- Mn3Co4Si (No. 139), nickel atom occupying a manganese lattice site (Ni_Mn) (site 1 of 2), sublattice concentration 1/12: r²SCAN electronic DOS in a window of about ±0.4 eV centered on the Fermi energy 0.591 states/eV per atom, DOS spin polarization near E_F 49.87 %, total spin magnetic moment of the cell 51.01 μB, largest single-site spin moment (m_max) 3.226 μB
- Ta2NbAl2(101) slab (No. 127), film 12.4 angstroms in thickness: PBEsol E_surf 2.6 J m⁻²
- rocksalt ScS (No. 225), selenium atom occupying a sulfur lattice site (Se_S), 3.7% Se-doped: r²SCAN unit-cell parameter a 5.217 Å, change in cell volume per atom 0.522 %
- Al2BAs3(100) slab (No. 44), film 11.2 angstroms in thickness: LAK electron affinity (EA) 4.2 eV
- BaSrAg2Zn2 (No. 164): PBEsol bulk modulus 38 GPa
- Cs2AgAuTe2 (P-6m2), K substituting for Cs, 1 in 8: r²SCAN substitutional energy 0.2 eV
- Nb4AlC2As(11-20) slab (No. 187), film 6.4 angstroms in thickness: r²SCAN E_surf 2.4 J m⁻²
- Ge3SiO8 (P2/m): PBEsol static dielectric constant κ 13
- kesterite-type Cu2ZnSnSe4, tellurium atom occupying a copper lattice site (Te_Cu) (site 1 of 2), sublattice concentration 1/8: vdW-DF3-opt1 (remark: doubtful: it includes the strain energy of another functional's geometry) substitutional energy 2.1 eV
- MgIrZn2 (No. 119): PET-MAD-S 1.6 (machine-learned potential) bulk modulus 124 GPa
- RuAsSe(100) slab (No. 4), film 11.2 angstroms in thickness: mTASK ionization potential 4.9 eV
- Co2PtNi3 (No. 38): optPBE-vdW magnetic moment per atom 1.0 Bohr magnetons per atom
- CuSO4, sheet: r²SCAN ionization potential 7.7 eV
- CsYSnCl6(11-20) slab (No. 149), film 14.3 angstroms in thickness: HSE06 (remark: doubtful: it includes the strain energy of another functional's geometry) E_surf 0.1 J m⁻²
- gamma-Mg2SiO4, indium atom occupying a magnesium lattice site (In_Mg), sublattice concentration 1/16: MACE-MPA-0 (machine-learned potential) substitutional energy 4.1 eV
- ZrV6MnFe (No. 8): r²SCAN electronic DOS in a window of about ±0.4 eV centered on the Fermi energy 0.949 states/eV per atom, ΔE_mix vs. C2/m ZrV6Mn2 and C2/m ZrV6Fe2 -1.575 meV atom⁻¹